crystal; symmetry; case; theory; remark; result
I4/mmm SnF4(001) on F-43m CdS(100); -; -; r2SCAN+rVV10; -; "ideal work of separation (W_sep) 0.736 J m⁻²; d_min (film–substrate) 2.28 Å; interfacial dipole energy 1.52 eV"
I4_1/amd ScVO4(110) covered by Fm-3m PbS(100); -; -; r2SCAN+rVV10; -; "ideal work of separation (W_sep) 0.336 J m⁻²; d_min (film–substrate) 2.81 Å; interfacial dipole energy -0.666 eV"
I4/mcm Pt3Ge(101) on P63mc BeO(0001)B, fit 2; -; -; r2SCAN+rVV10 with HSE06 band edges; this method failed a lab check: a barrier's change between two metals on one substrate; "n-type SBH 5.75 eV; p-type SBH 3.85 eV"
Nb2CP; P63/mmc; -; r2SCAN; -; V/N 14 Å³/atom
I4/mmm In(001)/P-3m1 SrMg2As2(10-11), coincidence cell 4; -; -; r2SCAN+rVV10 with HSE06 band edges; this method failed a lab check: a barrier's change between two metals on one substrate; "n-type SBH 0.828 eV; p-type SBH 1.03 eV"
Zr6Ni20P13; P-6; -; r2SCAN; -; bulk modulus 206 GPa
Y3CoNi2Al3 (20-21); P-62m, #189; no spin; PBEsol; -; surface energy γ 1.5 J m⁻²
Pmc2_1 AlGaN2(110) [wurtzite (10-10)] covered by I4/mcm Ta2Si(101); -; -; r2SCAN+rVV10; -; "d_min (film–substrate) 1.87 Å; interfacial dipole energy -0.0770 eV"
Hf3Pt on amorphous HfO2; -; -; r2SCAN; "a learned potential made the glass; this method failed a lab check: effective work function on HfO₂"; effective work function (EWF) 3.40 eV
Fm-3m TiN(100) on Fm-3m SnF3(100); -; -; r2SCAN+rVV10; -; "d_min (film–substrate) 1.87 Å; interfacial dipole energy -3.05 eV"
I4/m Zr5Te4(100) on F-43m ZnS(110); -; -; r2SCAN+rVV10 with HSE06 band edges; this method failed a lab check: a barrier's change between two metals on one substrate; "n-type SBH 0.185 eV; p-type SBH 3.22 eV"
I4_1/a SrMoO4(001)/F-43m SiGe(110) heterojunction; -; -; r2SCAN+rVV10 with HSE06 band edges; -; "valence band lineup (film measured from the substrate) -4.13 eV; conduction band lineup (film measured from the substrate) 0.0449 eV"
NdPtAl2; Cmcm, #63; -; r2SCAN; -; V/N 20 Å³/atom
I4_1/a HfGeO4(001) covered by P6_3mc AlN(10-10); -; -; r2SCAN+rVV10; -; "ideal work of separation (W_sep) 1.47 J m⁻²; d_min (film–substrate) 1.81 Å; interfacial dipole energy 0.00934 eV"
Pnma SrRuO3(010) covered by Pm-3m ScAl3(100); -; -; r2SCAN+rVV10; -; "ideal work of separation (W_sep) 5.51 J m⁻²; d_min (film–substrate) 1.97 Å; ΔΦ (film relative to the substrate) -1.18 eV"
P6_3mc CdBr2(0001) [4H polytype]/I222 Ag2BaSnS4(010) heterojunction; -; -; r2SCAN+rVV10 with HSE06 band edges; -; "valence band lineup (film measured from the substrate) -2.50 eV; conduction band lineup (film measured from the substrate) 0.0705 eV"
Ti4W2O; Fd-3m; partner: Mg(0001); r2SCAN+rVV10; -; DFT (r2SCAN+rVV10) work of adhesion to the magnesium (0001) surface 2.39 J m⁻²
P42/mnm MgF2(101) on P42/mnm SnO2(101), fit 2; -; -; r2SCAN+rVV10 with HSE06 band edges; -; "valence band lineup (film measured from the substrate) -2.65 eV; conduction band lineup (film measured from the substrate) 4.13 eV"
CsK2LuNb2O8; P-3; -; r2SCAN; -; "ρ_calc 4.61 g/cm³; formation energy ΔEcp relative to the most competing phases 11 meV/atom; cohesion energy 5.87 eV per atom"
monolayer HfSe2/IrO2(110) interface; -; -; r2SCAN+rVV10 with HSE06 band edges; this method failed a lab check: a barrier's change between two contacts, against spectra; "n-type SBH 0.867 eV; p-type SBH 0.269 eV"
Pm-3m SrTiO3(100)/C222_1 Y3TaO7(010) heterojunction; -; -; r2SCAN+rVV10 with HSE06 band edges; -; "valence band lineup (film measured from the substrate) 0.117 eV; conduction band lineup (film measured from the substrate) -1.61 eV"
Pm-3m BaSnO3(100) covered by Fm-3m Ag(100); -; -; r2SCAN+rVV10; this method failed a lab check: work of separation; ideal work of separation (W_sep) 1.37 J m⁻²
C2/c Ba2ZnO3(001) on I41/amd BaCu2O2(101); -; -; r2SCAN+rVV10; -; "ideal work of separation (W_sep) 1.72 J m⁻²; d_min (film–substrate) 1.91 Å; interfacial dipole energy 0.696 eV"
monolayer arsenene/TaS2 interface; -; -; r2SCAN+rVV10; -; "unrelaxed interfacial cleavage energy 0.281 J m⁻²; interlayer spacing at the contact 3.29 Å; contact work function 6.11 eV; ΔE_vac on adding the sheet -0.600 eV"
P6_3mc CdBr2(0001) [4H polytype]/P2_1/m PbTi3O7(001) heterojunction; -; -; r2SCAN+rVV10 with HSE06 band edges; -; "valence band lineup (film measured from the substrate) -1.16 eV; conduction band lineup (film measured from the substrate) -0.564 eV"
P4/nmm LaOF(100) on P63/mmc AgAlO2(10-10); -; -; r2SCAN+rVV10; -; "ideal work of separation (W_sep) 0.758 J m⁻²; d_min (film–substrate) 2.25 Å; interfacial dipole energy -0.371 eV"
P-3m1 CaO2H2(0001)/P4_2/nmc HfO2(101) heterojunction; -; -; r2SCAN+rVV10 with HSE06 band edges; -; "valence band lineup (film measured from the substrate) -0.496 eV; conduction band lineup (film measured from the substrate) -0.658 eV"
Fm-3m CaF2(111)/F-43m GaP(111)B heterojunction, coincidence cell 2; -; -; r2SCAN+rVV10 with HSE06 band edges; -; "valence band lineup (film measured from the substrate) -5.14 eV; conduction band lineup (film measured from the substrate) 2.14 eV"
C222_1 BaNb2O6(021) covered by Fm-3m RbF(100); -; -; r2SCAN+rVV10; -; "ideal work of separation (W_sep) 0.643 J m⁻²; d_min (film–substrate) 2.10 Å; interfacial dipole energy -0.893 eV"
PdSi on InGaAs2(001); -; -; r2SCAN; -; interfacial energy γ 0.769 J m⁻²
P213 PtAl(110) on F-43m AlSb(110); -; -; r2SCAN+rVV10; -; "d_min (film–substrate) 2.44 Å; interfacial dipole energy 0.467 eV"
I4/mcm W5Si3(110) covered by P6_3/mmc Be(0001), coincidence cell 2; -; -; r2SCAN+rVV10; -; "ideal work of separation (W_sep) 4.23 J m⁻²; d_min (film–substrate) 2.24 Å; ΔΦ (film relative to the substrate) 0.736 eV"